First-principles data

1. RbB3S5 [P1]: PET-OMat-S (machine-learned potential) incompressibility 20 GPa
2. tungsten selenide (W5Se2) [I4/mmm]: r2SCAN+D3(BJ) incompressibility 119 GPa
3. copper cobalt chromium oxide (CuCo2CrO4) [C2/m]: PET-OMat-S (machine-learned potential) incompressibility 156 GPa
4. tin oxide (SnO2) [Pbca]: r²SCAN incompressibility 182 GPa; vs experiment: SnO2 (rutile, P42/mnm): bulk modulus = 203 GPa
5. barium fluoride (BaF2) [P4/nmm]: GGA-PBEsol incompressibility 57 GPa; vs experiment: BaF2 (fluorite, Fm-3m): bulk modulus = 55.52 GPa (single crystal, 295 K, adiabatic, from single-crystal constants, ultrasonic pulse)
6. titanium chromium nitride (TiCrN) [P4/nmm]: r²SCAN incompressibility 276 GPa
7. lanthanum cadmium oxide (La3CdO) [Pm-3m]: MACE-MPA-0 (machine-learned potential) incompressibility 60 GPa
8. La2TaNbN4O2 [Pm]: GGA-PBEsol incompressibility 176 GPa
9. nickel silver fluoride (NiAgF4) [Cmmm]: GGA-PBEsol incompressibility 88 GPa
10. TaMoCo5Pt intermetallic [P1]: PET-OMat-S (machine-learned potential) incompressibility 233 GPa
11. V5Cr3 intermetallic [P4/mmm]: PET-OMat-S (machine-learned potential) incompressibility 197 GPa
12. cubic NaTaO3: PET-OMat-S (machine-learned potential) incompressibility 193 GPa
13. ScInTe2 [R-3m]: HSE incompressibility 34 GPa
14. rubidium lead hafnium selenide (Rb2PbHfSe4) [P2/m], on the lattice of K2PbHfSe4: PET-OMat-S (machine-learned potential) incompressibility 42 GPa
15. Fe2CoPt intermetallic [I4/mmm]: EAM (force field) incompressibility 176 GPa
16. KBe4As3 [P4/mmm]: PET-OMat-S (machine-learned potential) incompressibility 45 GPa
17. Y5Pt4 [C2/m]: MACE-MPA-0 (machine-learned potential) incompressibility 77 GPa
18. Nb3Si4C7 [R3m]: SevenNet-0 (machine-learned potential) incompressibility 204 GPa
19. iron aluminum silicide (Fe3Al2Si) [P-3m1]: GGA-PBEsol incompressibility 215 GPa
20. Mo2Sb3 [R-3c]: MACE-MPA-0 (machine-learned potential) incompressibility 97 GPa
21. Co3Ni4Pd intermetallic [P2/m]: EAM (force field) incompressibility 172 GPa
22. WSTe [F-43m]: GGA-PBEsol incompressibility 68 GPa
23. Sc2Ti3N4 [P-3m1]: SevenNet-0 (machine-learned potential) incompressibility 148 GPa
24. PdCu4 [Immm]: EAM (force field) incompressibility 128 GPa
25. Co7Au intermetallic [Fm-3m]: EAM (force field) (remark: doubtful: the cell is unstable against strain in DFT) incompressibility 173 GPa
26. yttrium scandium thallium selenide (YScTl2Se4) [P1]: PET-MAD-S 1.6 (machine-learned potential) incompressibility 42 GPa
27. V4NbCN4 [R3m]: MACE-MPA-0 (machine-learned potential) incompressibility 294 GPa
28. RhPt5 intermetallic [P4/mmm]: PET-OMat-S (machine-learned potential) incompressibility 239 GPa
29. hafnium iron antimonide (HfFeSb) [P63mc]: SevenNet-0 (machine-learned potential) incompressibility 130 GPa
30. Ti3N2O [C2/m], on the lattice of Ti3C2O: GGA-PBEsol incompressibility 225 GPa
31. Cu4Si2TeSe5 [Cm]: PET-MAD-S 1.6 (machine-learned potential) incompressibility 66 GPa
32. Lu4CTe3 [Cmmm]: SevenNet-0 (machine-learned potential) incompressibility 72 GPa